When ZrTiAl (10-13) (#194) is calculated with r2SCAN, the work function is 3.8 eV.
When the (10-17) surface of Sc4TeS2 (R-3m) is calculated with r2SCAN (remark: on (10−17), with the saddle 0.12 eV below the gas), the barrier to splitting gaseous H2 in r2SCAN is 0 eV.
When Cs12Hg12GaSb11Se36 (#8) is calculated with HSEsol, the calculated band gap with spin-orbit coupling is 1.62 eV, the density is 6.02 g/cm³ and the energy above competing phases is 47 meV/atom.
When RaTaO2N (P4/mmm) is calculated with r²SCAN+rVV10, the energy of formation is -2.5 eV per atom.